Calculated properties

zinc-blende InP [F-43m], Ir on In's site, net spin 1 μB at charge +1 and 2 μB at charge 0 / HSE06 + one-dimensional multiphonon theory (remark: the spin is unsure; from an extrapolated curve; other routes probably dominate; such values missed their lab check badly, and real capture can be far faster) / direct multiphonon capture cross-section at 450 K (hole capture at charge 0): 5.4e-18 cm² / direct multiphonon capture coefficient at 300 K (hole capture at charge 0): 4.8e-12 cm³/s / activation energy of the capture cross-section near 300 K (hole capture at charge 0): 0.18 eV